DFT results

A C atom (bonded to 3 H and C; 1.9 Å above the adsorbate-free surface's top heavy atom) of intact adsorbed ZnEt2 on fluorinated m-HfO2(-111) slab with 18.3 F atoms per nm² of surface (at a coverage of 0.76/nm²) was studied in r2SCAN on r2SCAN+rVV10 geometries (remark: the surface is metastable, as it has a lower form; a bond of the surface opens), where its ground-state QTAIM charge of C equals 0.04 e, its q_Bader(C) with the core hole (hole charge included) equals -1.06 e and its increase in the adsorbate's Bader electron population with the core hole (an overestimate of the charge transfer) equals 0.06. A C atom (in CH3AlCl; bonded to 3 H and Al) of the adsorbed product of the step O-H* + AlMe2Cl → O-AlMeCl* + CH4 on hexagonal La2O3(0001) hydroxylated to 10.0 OH groups/nm² (at a coverage of 0.83/nm²) was studied in r2SCAN on r2SCAN+rVV10 geometries (remark: one of several forms of this termination; the surface is metastable, as it has a lower form; the product may have lower forms; a little less sure, as it converged slowly), where its q_Bader(C) with the core hole (hole charge included) equals -1.35 e and its increase in the adsorbate's Bader electron population with the core hole (an overestimate of the charge transfer) equals 0.12. A C atom (bonded to 2 H, N and C; one of 6 alike) of intact adsorbed Ta(NtBu)(NEt2)3 on clean (010)-oriented NiSi surface (Pnma convention, b shorter than a and c) (at a coverage of 0.44/nm²) was studied in r2SCAN on r2SCAN+rVV10 geometries (remark: the thin slab distorts; the surface is metastable, as it has a lower form), where its ground-state QTAIM charge of C equals 0.40 e, its q_Bader(C) with the core hole (hole charge included) equals -0.73 e, its increase in the adsorbate's Bader electron population with the core hole (an overestimate of the charge transfer) equals 0.40 and its initial-state ΔBE(C 1s) range across like atoms (max − min) equals 0.48 eV. Within r2SCAN on r2SCAN+rVV10 geometries, a surface C atom (bonded to 3 H, and to C of the adsorbate; 2.0 Å above the adsorbate-free surface's top heavy atom) beside reacted InMe3 (split into C2H6In (on O) and C2H6 (with CH3 from the slab, with no bond to the surface)) on OCH3-functionalized α-cristobalite SiO2(101) (4.9 groups/nm²) (at a coverage of 0.61/nm²) (remark: other products may be lower) is found to have a ground-state QTAIM charge of C of 0.00 e and a q_Bader(C) with the core hole (hole charge included) of -1.10 e. As-site C complexed with the H interstitial in AlAs (charge -2, atom: C with 4 Al at 1.97 to 2.02 Å, part of the defect) was studied in r2SCAN meta-GGA, where its C Bader charge q (ground state) equals -2.76 e. Si-site Ca in 4H-SiC [No. 186] (4H polytype, charge -2, on the Si site with 4 C at 1.88 to 1.89 Å, atom: C with 3 Si at 1.79 to 1.80 Å and 1 Ca at 2.24 Å, 2.2 Å from the defect) was studied in r2SCAN meta-GGA, where its C Bader charge q (ground state) equals -2.70 e and its C Bader charge variation ΔQ with respect to the perfect lattice equals 0.03 e. A C atom (in C6H15O3Ti; bonded to 3 H and C; one of 3 alike) of the adsorbed product of the step O-H* + Ti(OEt)4 → O-Ti(OEt)3* + EtOH on (001)-oriented anatase TiO2 after surface hydroxylation (4.7 × 10¹⁴ terminal OH groups/cm²) (at a coverage of 0.78/nm²) was studied in r2SCAN on r2SCAN+rVV10 geometries (remark: the real surface's full reconstruction is left out; the product may have lower forms), where its ground-state QTAIM charge of C equals -0.02 e, its q_Bader(C) with the core hole (hole charge included) equals -1.08 e, its increase in the adsorbate's Bader electron population with the core hole (an overestimate of the charge transfer) equals 0.11 and its initial-state ΔBE(C 1s) range across like atoms (max − min) equals 0.13 eV. A C atom (bonded to 3 H and C; C-C 1.54 Å; one of 3 alike) of intact adsorbed W(NtBu)2(NMe2)2 on bare β-Si3N4(0001) (coverage 0.67 per nm²) was studied in r2SCAN on r2SCAN+rVV10 geometries (remark: the surface is metastable, as it has a lower form; partly dissociated, with a bond stretched by over 18%), where its ground-state QTAIM charge of C equals 0.01 e, its q_Bader(C) with the core hole (hole charge included) equals -1.10 e, its increase in the adsorbate's Bader electron population with the core hole (an overestimate of the charge transfer) equals 0.23 and its initial-state ΔBE(C 1s) range across like atoms (max − min) equals 0.09 eV. A C atom (bonded to O and Mo, and to Cu of the surface) of intact adsorbed Mo(CO)6 on clean Cu2O(111) surface (at a coverage of 0.81/nm²) was studied in r2SCAN on r2SCAN+rVV10 geometries (remark: another termination may be more stable; the surface is metastable, as it has a lower form; partly dissociated, with a bond stretched by over 18%; includes a rearrangement of the slab; a bond of the surface opens; less sure, as electrons probably drifted into a level that the hole pulls down), where its q_Bader(C) with the core hole (hole charge included) equals 0.13 e and its increase in the adsorbate's Bader electron population with the core hole (an overestimate of the charge transfer) equals 0.58. A C atom (bonded to 2 H, C and Al; one of 3 alike) of intact adsorbed AlEt3 on TiN(111), with a full layer of NH in the places of the next N (coverage 1.08 per nm²) was studied in r2SCAN on r2SCAN+rVV10 geometries (remark: an idealized termination), where its ground-state QTAIM charge of C equals -0.61 e and its initial-state ΔBE(C 1s) range across like atoms (max − min) equals 0.09 eV. Within r2SCAN on r2SCAN+rVV10 geometries, a C atom (bonded to O and Co; one of 2 alike) of intact adsorbed dicobalt hexacarbonyl tert-butylacetylene on clean (111) surface of rhodium (at a coverage of 1.01/nm²) (remark: partly dissociated, with a bond stretched by over 18%; at best metastable, as a reacted form is lower) is found to have a q_Bader(C) with the core hole (hole charge included) of 0.33 e and an initial-state ΔBE(C 1s) range across like atoms (max − min) of 0.26 eV. A C atom (in C4H10In; bonded to 2 H, C and In; one of 2 alike) of the adsorbed product of the step O-H* + InEt3 → O-InEt2* + C2H6 on hydroxylated wurtzite ZnO(0001), with 5.6 bridging OH per nm² (coverage 0.92 per nm²) was studied in r2SCAN on r2SCAN+rVV10 geometries (remark: the slab has an unscreened polarization field; the product may have lower forms), where its ground-state QTAIM charge of C equals -0.32 e, its q_Bader(C) with the core hole (hole charge included) equals -1.11 e and its increase in the adsorbate's Bader electron population with the core hole (an overestimate of the charge transfer) equals 0.17. A C atom (bonded to 3 H and C) of intact adsorbed EtSH on AlN(0001), with three F for every four top Al atoms (coverage 1.00 per nm²) was studied in r2SCAN on r2SCAN+rVV10 geometries (remark: the slab has an unscreened polarization field; a bond of the surface opens), where its ground-state QTAIM charge of C equals -0.23 e, its q_Bader(C) with the core hole (hole charge included) equals -1.20 e and its increase in the adsorbate's Bader electron population with the core hole (an overestimate of the charge transfer) equals 0.17. A C atom (bonded to 2 H, C and Zn) of intact adsorbed ZnEt2 on hydroxylated monoclinic ZrO2(-111) surface (4.5 bridging OH/nm²) (at a coverage of 0.75/nm²) was studied in r2SCAN on r2SCAN+rVV10 geometries (remark: a bond of the surface opens), where its ground-state QTAIM charge of C equals -0.27 e, its q_Bader(C) with the core hole (hole charge included) equals -1.13 e and its increase in the adsorbate's Bader electron population with the core hole (an overestimate of the charge transfer) equals 0.17. Within r2SCAN on r2SCAN+rVV10 geometries, a C atom (in C9H15Pt; bonded to H, 2 C and Pt, and to Pt of the surface) of the adsorbed product of the step Pt(MeCp)Me3 → C9H15Pt* + H* (Pt(MeCp)Me3 dissociates at a C-H bond of the ring's methyl) on Pt(111), with a quarter layer of O in fcc hollows (2×2) (coverage 0.94 per nm²) (remark: the program warned about the relaxation's electronic state; the product may have lower forms) is found to have a ground-state QTAIM charge of C of -0.17 e, a q_Bader(C) with the core hole (hole charge included) of -1.13 e and an increase in the adsorbate's Bader electron population with the core hole (an overestimate of the charge transfer) of 0.76. Within r2SCAN on r2SCAN+rVV10 geometries, a C atom (bonded to 2 H, N and C; C-N 1.47 Å, C-C 1.52 Å) of intact adsorbed Hf(NEtMe)4 on Ru(0001)-(2×2) with 0.25 ML of O in hcp sites (at a coverage of 0.57/nm²) is found to have a ground-state QTAIM charge of C of 0.31 e, a q_Bader(C) with the core hole (hole charge included) of -0.74 e and an increase in the adsorbate's Bader electron population with the core hole (an overestimate of the charge transfer) of 0.51. A C atom (in C4CoO4; bonded to O and Co; one of 2 alike) of reacted Co2(CO)8 (split into 2 × C4CoO4 (on Cu)) on bare Cu(111) (coverage 1.14 per nm²) was studied in r2SCAN on r2SCAN+rVV10 geometries (remark: other products may be lower), where its ground-state QTAIM charge of C equals 1.05 e, its q_Bader(C) with the core hole (hole charge included) equals 0.39 e and its increase in the adsorbate's Bader electron population with the core hole (an overestimate of the charge transfer) equals 0.92. Within r2SCAN on r2SCAN+rVV10 geometries, a C atom (bonded to H, 2 C and Ru; one of 4 alike) of intact adsorbed RuCp2 on clean (110) surface of tungsten (at a coverage of 0.88/nm²) (remark: partly dissociated, with a bond stretched by over 18%) is found to have a ground-state QTAIM charge of C of -0.12 e, a q_Bader(C) with the core hole (hole charge included) of -1.25 e, an increase in the adsorbate's Bader electron population with the core hole (an overestimate of the charge transfer) of 0.77 and an initial-state ΔBE(C 1s) range across like atoms (max − min) of 0.17 eV. A C atom (bonded to 3 H and Al; one of 3 alike) of intact adsorbed AlMe3 on amorphous Si2N2O (NH2: 1.7 nm⁻², OH: 3.4 nm⁻², NH: 3.4 nm⁻²) (at a coverage of 0.85/nm²) was studied in r2SCAN on r2SCAN+rVV10 geometries (remark: one small patch, and a learned potential made the glass; the surface is metastable, as it has a lower form), where its ground-state QTAIM charge of C equals -0.60 e, its q_Bader(C) with the core hole (hole charge included) equals -1.35 e, its increase in the adsorbate's Bader electron population with the core hole (an overestimate of the charge transfer) equals 0.09 and its initial-state ΔBE(C 1s) range across like atoms (max − min) equals 0.28 eV. Within r2SCAN on r2SCAN+rVV10 geometries, a C atom (bonded to H and 2 C, and to Pd of the surface; one of 5 alike) of intact adsorbed aniline on clean (111) surface of palladium (at a coverage of 0.95/nm²) is found to have a ground-state QTAIM charge of C of -0.02 e, a q_Bader(C) with the core hole (hole charge included) of -1.18 e, an increase in the adsorbate's Bader electron population with the core hole (an overestimate of the charge transfer) of 0.83 and an initial-state ΔBE(C 1s) range across like atoms (max − min) of 0.10 eV. A C atom (bonded to 3 H and N; one of 2 alike) of intact adsorbed SiMe3(NMe2) on clean In0.5Ga0.5As(110) surface (at a coverage of 0.69/nm²) was studied in r2SCAN on r2SCAN+rVV10 geometries (remark: the alloy is an ordered stand-in), where its ground-state QTAIM charge of C equals 0.29 e, its q_Bader(C) with the core hole (hole charge included) equals -0.80 e, its increase in the adsorbate's Bader electron population with the core hole (an overestimate of the charge transfer) equals 0.17 and its initial-state ΔBE(C 1s) range across like atoms (max − min) equals 0.05 eV. A C atom (in a molecule with no bond to the surface; bonded to N and 2 C; C-N 1.37 Å, C-C 1.40 to 1.41 Å) of intact adsorbed benzotriazole on Si(100)-2×1 surface saturated with H–Si–Si–OH dimers, all oriented the same way within a row (at a coverage of 0.85/nm²) was studied in r2SCAN on r2SCAN+rVV10 geometries (remark: the surface is metastable, as it has a lower form), where its ground-state QTAIM charge of C equals 0.58 e, its q_Bader(C) with the core hole (hole charge included) equals -0.82 e and its increase in the adsorbate's Bader electron population with the core hole (an overestimate of the charge transfer) equals 0.09. Within r2SCAN on r2SCAN+rVV10 geometries, a C atom (in C10H14IrO4; bonded to O and 2 C; C-O 1.25 Å, C-C 1.42 to 1.52 Å; one of 2 alike) of the adsorbed product of the step O-H* + Ir(acac)3 → O-Ir(acac)2* + Hacac on hydroxylated α-Al2O3(0001) slab carrying 15.3 bridging OH groups per square nanometer of surface (at a coverage of 0.73/nm²) (remark: the product may have lower forms) is found to have a ground-state QTAIM charge of C of 0.90 e, a q_Bader(C) with the core hole (hole charge included) of -0.30 e, an increase in the adsorbate's Bader electron population with the core hole (an overestimate of the charge transfer) of 0.19 and an initial-state ΔBE(C 1s) range across like atoms (max − min) of 0.15 eV. A C atom (bonded to 3 C, and to Mo of the surface) of intact adsorbed (2,4-dimethylpentadienyl)(ethylcyclopentadienyl)ruthenium on clean (110) surface of molybdenum (at a coverage of 0.89/nm²) was studied in r2SCAN on r2SCAN+rVV10 geometries (remark: partly dissociated, with a bond stretched by over 18%), where its ground-state QTAIM charge of C equals -0.15 e, its q_Bader(C) with the core hole (hole charge included) equals -1.08 e and its increase in the adsorbate's Bader electron population with the core hole (an overestimate of the charge transfer) equals 0.87. A C atom (in C6H14NSi; bonded to 3 H and C; one of 4 alike) of reacted SiH3(NiPr2) (split into C6H14NSi (on Ta) and 3 × H (on Ta)) on bare Ta(110) (coverage 0.81 per nm²) was studied in r2SCAN on r2SCAN+rVV10 geometries (remark: other products may be lower), where its ground-state QTAIM charge of C equals 0.07 e and its initial-state ΔBE(C 1s) range across like atoms (max − min) equals 0.09 eV. Within r2SCAN on r2SCAN+rVV10 geometries, a C atom (in C4H13HfN2O; bonded to 3 H and N; one of 4 alike) of the adsorbed product of the step O-Hf(NMe2)3* + H2O → O-Hf(NMe2)2(OH)* + HNMe2 (earlier: Hf(NMe2)4 binds at O-H and loses NMe2 as HNMe2) on amorphous InGaZnO4 with a surface OH density of 6.9 nm⁻² (at a coverage of 0.86/nm²) (remark: one small patch, and a learned potential made the glass; the surface is metastable, as it has a lower form; the product may have lower forms) is found to have a ground-state QTAIM charge of C of 0.39 e, a q_Bader(C) with the core hole (hole charge included) of -0.73 e, an increase in the adsorbate's Bader electron population with the core hole (an overestimate of the charge transfer) of 0.15 and an initial-state ΔBE(C 1s) range across like atoms (max − min) of 0.67 eV. A C atom (bonded to 2 H and C, and to 2 Co of the surface) of intact adsorbed AlEt3 on bare Co(0001) (coverage 1.19 per nm²) was studied in r2SCAN on r2SCAN+rVV10 geometries (remark: partly dissociated, with a bond stretched by over 18%; at best metastable, as a reacted form is lower), where its ground-state QTAIM charge of C equals -0.42 e, its q_Bader(C) with the core hole (hole charge included) equals -1.13 e and its increase in the adsorbate's Bader electron population with the core hole (an overestimate of the charge transfer) equals 0.71. A C atom (bonded to 3 H and C; one of 6 alike) of intact adsorbed W(NtBu)2(NMe2)2 on bare cubic TaN(100), distorted (coverage 0.65 per nm²) was studied in r2SCAN on r2SCAN+rVV10 geometries (remark: the thin slab distorts; the surface is metastable, as it has a lower form; at best metastable, as a reacted form is lower; a bond of the surface opens), where its ground-state QTAIM charge of C equals 0.05 e and its initial-state ΔBE(C 1s) range across like atoms (max − min) equals 0.54 eV. Within r2SCAN meta-GGA, Ga-site Be complexed with O-site C in β-Ga2O3 [No. 12] (charge +1, on the O site with 3 Ga at 1.84 to 1.94 Å and the Ga site with 4 O at 1.84 to 1.87 Å, atom: C with 1 O at 1.28 Å, 1 Be at 1.68 Å and 1 Ga at 2.04 Å, part of the defect) is found to have a C Bader charge q (ground state) of 0.04 e. A C atom (in C3H9Si; bonded to 3 H and Si; one of 3 alike) of reacted SiMe3Cl (split into C3H10OSi (with OH from the slab, with no bond to the surface) and Cl (on Ga)) on GaN(10-10) slab with each top Ga terminated by a single OH and each top N by a single H (at a coverage of 1.01/nm²) was studied in r2SCAN on r2SCAN+rVV10 geometries (remark: other products may be lower), where its ground-state QTAIM charge of C equals -0.73 e, its q_Bader(C) with the core hole (hole charge included) equals -1.41 e, its increase in the adsorbate's Bader electron population with the core hole (an overestimate of the charge transfer) equals 0.10 and its initial-state ΔBE(C 1s) range across like atoms (max − min) equals 0.08 eV. A C atom (in C4H13N2Si; bonded to 3 H and N; one of 4 alike) of the adsorbed product of the step Ge-H* + SiH(NMe2)3 → Ge-SiH(NMe2)2* + HNMe2 on (2×1)-reconstructed Ge(100) surface with each dimer atom capped by one H (at a coverage of 0.78/nm²) was studied in r2SCAN on r2SCAN+rVV10 geometries (remark: the product may have lower forms), where its ground-state QTAIM charge of C equals 0.40 e, its q_Bader(C) with the core hole (hole charge included) equals -0.74 e and its increase in the adsorbate's Bader electron population with the core hole (an overestimate of the charge transfer) equals 0.21. A C atom (in C8H13Pt; bonded to H and 2 C; C-C 1.37 to 1.42 Å) of reacted Pt(MeCp)Me3 (split into C8H13Pt (on Ge and Si) and CH3 (on Si)) on Si0.5Ge0.5(100)-p(2×2) (clean, asymmetric-dimer model) (at a coverage of 0.82/nm²) was studied in r2SCAN on r2SCAN+rVV10 geometries (remark: one random arrangement of the alloy; other products may be lower), where its ground-state QTAIM charge of C equals -0.06 e.